DFT (PBEsol) predicts that cubic double perovskite Sr2AlTaO6 (remark: doubtful: two programs disagree under PBEsol) has an extinction coefficient κ (λ = 193 nm) of 0.565.
DFT (r2SCAN) gives CuHg2ScSe4 in Cm a direction-averaged hole mass mh (harmonic mean) of 0.901 mₑ.
HISS gives La3Si2C2 in No. 139 a mean atomic volume of 22 Å³/atom.
HISS predicts that Mn2MoN in No. 160 ((11-20)-plane biaxial strain: -2%) has a calculated band-gap energy of 0.0 eV.
DFT (PBEsol) predicts that MoNi2Si2 in No. 139 has an elastic stiffness coefficient c44 of 80.37 GPa and a ν_VRH of 0.393.
HSE06+D3(BJ) predicts that C6H3F3 in No. 15 (P = 1.5 GPa) has an electron effective mass of 2.69 mₑ.
N12 gives SiSe2 in No. 164 a calculated minimum vertical band gap of 1.240 eV.
DFT-LDA predicts that PdTa2O6 in No. 136 has a DOS within ~0.4 eV of EF of 0.477 states/eV per atom.
DFT (r2SCAN) gives Hf3Zr3PdSb2 in No. 189 a mean atomic volume of 22 Å³/atom.
DFT (PBEsol) predicts that YTiF6 in No. 225 ((110)-plane biaxial strain: -0.5%) has a mean atomic volume of 17 Å³/atom.
DFT (r2SCAN) predicts that Pd7Au in No. 225 has a mean atomic volume of 15 Å³/atom.
HSE12 predicts that Au4MnGa in No. 65 has a mean atomic volume of 17 Å³/atom.
DFT (r2SCAN) gives Sc4AsTeSeS in No. 10 a mean atomic volume of 21 Å³/atom.
optB88-vdW gives LaRuPbSi in P21/m (-1% uniaxial strain along [010]) a DOS within ~0.2 eV of EF of 0.421 states/eV per atom.
hybrid DFT (HSE06) gives Ca2Au4GaGe3 in P-4m2 (at 8 GPa) (remark: doubtful: the average over energy may be far from the value at the Fermi level itself, and can even change the other way) a DOS within ~0.2 eV of EF of 0.287 states/eV per atom.
rVV10 predicts that C2N2Se in Pbca has a calculated band-gap energy of 3.2 eV.
SevenNet-l3i5 (machine-learned potential) predicts that V2MoGe2 in No. 127 ((110)-plane biaxial strain: +2%) (remark: doubtful: it relaxed to a cell whose proportions differ from the given one's by over 8%) has an energy relative to the unstrained structure of 9.286 meV/atom and an avg. in-plane stress (+ = tension) of 4.985 GPa.
MGGAC predicts that C3H9ClSi in No. 11 (+3.6% [001]/[010] shear strain) has an electron effective mass of 0.55 mₑ.
DFT (PBEsol) predicts that Rb3VSeTe3 in No. 160 has a min. optical phonon freq. at Γ (imag. as negative) of 37.11 cm⁻¹.
DFT-LDA gives V2WN3 in No. 143 ((0001)-plane biaxial strain: +2%) a calculated band-gap energy of 0.0 eV.
r²SCAN+SOC gives C4H7BrINTe2 in No. 9 (-1% strain applied along the [001] axis) (remark: doubtful) an electron effective mass of 3.51 mₑ.
HSE03 gives FeNi3 in I4/mmm a net magnetization of 1.4 μB per atom. In experiments on Fe0.25Ni0.75 (Pm-3m), the saturation moment per atom is 1.22 μB (single crystal, 300 K, atomically ordered, volume magnetization).
MS2 gives BaCuSnF6 in No. 5 a net magnetization of 0.1 μB per atom.
SevenNet-0 (machine-learned potential) predicts that RuFeIr4 in No. 47 has a min. optical phonon freq. at Γ (imag. as negative) of 48.69 cm⁻¹.